DFT results

formula, symmetry, case, functional, remark, result
orthorhombic Ce2Si7, Cmmm, "In_Si center (4-fold site), 1 in 28", HSEsol, -, D(E) averaged from about 0.4 eV below to about 0.4 eV above E_F 0.566 states/eV per atom
tetragonal AlTa4Ge, I422, "Bi_Ge center, 1 in 4", DFT-r2SCAN, -, D(E) averaged from about 0.4 eV below to about 0.4 eV above E_F 0.581 states/eV per atom
W3VS5Se3, Pm, "neutral Se vacancy (site 1 of 3), 24-atom cell", optPBE-vdW, -, D(E) averaged from about 0.4 eV below to about 0.4 eV above E_F 0.348 states/eV per atom
cubic CdSe, Fm-3m, -, DFT-r2SCAN, "doubtful: the average over energy may be far from the value at the Fermi level itself, and can even change the other way", D(E) averaged from about 0.4 eV below to about 0.4 eV above E_F 0.269 states/eV per atom
Ba2Pt3ZnSi4, P-4m2, "neutral B interstitial, 30-atom cell", HSE12s, -, D(E) averaged from about 0.4 eV below to about 0.4 eV above E_F 0.357 states/eV per atom
tetragonal Ga4Cu3Sr2Ge, P-4m2, "Al_Ge center, 1 in 4", BEEF-vdW, -, D(E) averaged from about 0.4 eV below to about 0.4 eV above E_F 0.401 states/eV per atom
tetragonal AlGa2, P4/mmm, -, PBEsol+D3(BJ), -, D(E) averaged from about 0.4 eV below to about 0.4 eV above E_F 0.392 states/eV per atom
tetragonal ZnNi4Y2As3, P-4m2, -, DFT-r2SCAN, -, D(E) averaged from about 0.4 eV below to about 0.4 eV above E_F 0.525 states/eV per atom
orthorhombic Nb3N, Pnma, "Zr_Nb center (14-fold site), 1 in 24", N12, -, D(E) averaged from about 0.4 eV below to about 0.4 eV above E_F 0.580 states/eV per atom
Ni4AuZn3, Pmma, "neutral Au-on-Zn antisite (site 2 of 3), 32-atom cell", r²SCAN+rVV10, -, D(E) averaged from about 0.4 eV below to about 0.4 eV above E_F 0.597 states/eV per atom
monoclinic NbZr2Hf2N5, C2, -, DFT-r2SCAN, -, D(E) averaged from about 0.4 eV below to about 0.4 eV above E_F 0.345 states/eV per atom
tetragonal Pt2CaB2C, I4/mmm, -, revTPSS, -, D(E) averaged from about 0.4 eV below to about 0.4 eV above E_F 0.168 states/eV per atom
tetragonal Ti2HfSi2, P4/mbm, -, DFT-HSE06, -, D(E) averaged from about 0.4 eV below to about 0.4 eV above E_F 0.527 states/eV per atom
trigonal Mo4W3Ta2, P-3m1, "Hf_Mo center (next to 1 Mo, 3 Ta and 4 W), 1 in 16", DFT-PBEsol, -, D(E) averaged from about 0.4 eV below to about 0.4 eV above E_F 0.456 states/eV per atom
orthorhombic PdRh3Ba2Sb4, C222, "Ge_Sb center (site 2 of 3), 1 in 12", SG4, -, D(E) averaged from about 0.4 eV below to about 0.4 eV above E_F 0.675 states/eV per atom
orthorhombic Cu3Pd13, Amm2, "Pt_Pd center (site 3 of 7), 1 in 26", DFT-PBEsol, -, D(E) averaged from about 0.4 eV below to about 0.4 eV above E_F 1.415 states/eV per atom
tetragonal Zn2Ca3Sr, P4mm, "Au_Zn center (next to 4 Ca and 4 Sr), 1 in 8", DFT-PBEsol, -, D(E) averaged from about 0.4 eV below to about 0.4 eV above E_F 0.829 states/eV per atom
rhombohedral VZrHfS6, R3, "Hf_i× center, 36-atom cell", DFT-r2SCAN, -, D(E) averaged from about 0.4 eV below to about 0.4 eV above E_F 0.172 states/eV per atom; spin polarisation in the vicinity of the Fermi level 96.95 %; net spin magnetisation per cell 8 μB; maximum local spin moment 1.751 μB
rhombohedral V2Ta3C5, R-3m, "Vac_Ta× center (site 1 of 2), 40-atom cell", DFT-HSE06, -, D(E) averaged from about 0.4 eV below to about 0.4 eV above E_F 0.252 states/eV per atom
tetragonal InZn4Ag3La2, P-4m2, -, DFT-HSE06, -, D(E) averaged from about 0.4 eV below to about 0.4 eV above E_F 0.581 states/eV per atom
cubic Pt7Cr, Fm-3m, "Fe_Pt center (next to 12 Pt), 3.57% Fe", mBEEF, -, D(E) averaged from about 0.4 eV below to about 0.4 eV above E_F 1.118 states/eV per atom; spin polarisation in the vicinity of the Fermi level 24.25 %; net spin magnetisation per cell 18.58 μB; maximum local spin moment 3.505 μB
tetragonal Cd2SeTe, P4/nmm, "Ga_Cd center (next to 1 Se and 5 Te), 6.25% Ga", r²SCAN+rVV10, -, D(E) averaged from about 0.4 eV below to about 0.4 eV above E_F 0.167 states/eV per atom
cubic CoRuTaMg, F-43m, -, rVV10, -, D(E) averaged from about 0.4 eV below to about 0.4 eV above E_F 0.302 states/eV per atom
orthorhombic GaPd2La5, Fmmm, "V_Ga× center, 32-atom cell", DFT-HSE06, "doubtful: the average over energy may be far from the value at the Fermi level itself, and can even change the other way", D(E) averaged from about 0.4 eV below to about 0.4 eV above E_F 0.859 states/eV per atom
cubic Al16Pt7Ti6, Fm-3m, "Si_Al center (13-fold site), 1 in 16", DFT-HSE06, -, D(E) averaged from about 0.4 eV below to about 0.4 eV above E_F 0.218 states/eV per atom
RuRhTe4, P21/c, "neutral Rh-on-Ru antisite, 24-atom cell", DFT-HSE06, -, D(E) averaged from about 0.4 eV below to about 0.4 eV above E_F 0.488 states/eV per atom
trigonal Mo4Ta5, P-3m1, "Nb_Ta center (site 3 of 3), 1 in 20", DFT-HSE06, -, D(E) averaged from about 0.4 eV below to about 0.4 eV above E_F 0.681 states/eV per atom
Pb2Sn3HgTe6, P-1, "neutral Te vacancy (next to 2 Hg, 1 Pb and 3 Sn), 36-atom cell", DFT-PBEsol, -, D(E) averaged from about 0.4 eV below to about 0.4 eV above E_F 0.308 states/eV per atom
tetragonal ZnPdYGe2, I-4m2, "Li_Pd center, 1 in 5", BEEF-vdW, -, D(E) averaged from about 0.4 eV below to about 0.4 eV above E_F 0.250 states/eV per atom
cubic AgPtNb6, Pm-3, -, WC, -, D(E) averaged from about 0.4 eV below to about 0.4 eV above E_F 1.071 states/eV per atom
Ca2IrPd3Ga4, P-4m2, "neutral Ir interstitial, 30-atom cell", DFT-PBEsol, -, D(E) averaged from about 0.4 eV below to about 0.4 eV above E_F 0.403 states/eV per atom
epsilon-Al8Fe5, -, "Au_Fe center (12-fold site), 1 in 10", r²SCAN+rVV10, -, D(E) averaged from about 0.4 eV below to about 0.4 eV above E_F 0.400 states/eV per atom; spin polarisation in the vicinity of the Fermi level -28.68 %; net spin magnetisation per cell 15.27 μB; maximum local spin moment 2.356 μB